Crystal  Symmetry  Case  Method  Result
AgCd$_2$InS$_4$  Cm  pair: Ag Cd  PET-MAD scaled to r2SCAN, in a cluster expansion on structures that the potential relaxed and DFT didn't  disordering temperature by a learned potential's cluster expansion, scaled to DFT 530 K; share of antisites at 1000 K by a learned potential's cluster expansion, scaled to DFT 38.8 %; ordering energy by a learned potential's cluster expansion, scaled to DFT 19 meV per atom
PbBi2S4  Pnma  pair: Bi Pb  PET-MAD scaled to r2SCAN, in a cluster expansion on structures that the potential relaxed and DFT didn't  disordering temperature by a learned potential's cluster expansion, scaled to DFT 930 K; share of antisites at 1000 K by a learned potential's cluster expansion, scaled to DFT 29.2 %; ordering energy by a learned potential's cluster expansion, scaled to DFT 23 meV per atom
CaAg$_2$Zn$_3$  P6/mmm  pair: Ag Zn  PET-MAD scaled to r2SCAN, in a cluster expansion on structures that the potential relaxed and DFT didn't  disordering temperature by a learned potential's cluster expansion, scaled to DFT 330 K; temperature of full disorder by a learned potential's cluster expansion, scaled to DFT 1090 K; share of antisites at 1000 K by a learned potential's cluster expansion, scaled to DFT 53.3 %; ordering energy by a learned potential's cluster expansion, scaled to DFT 16 meV per atom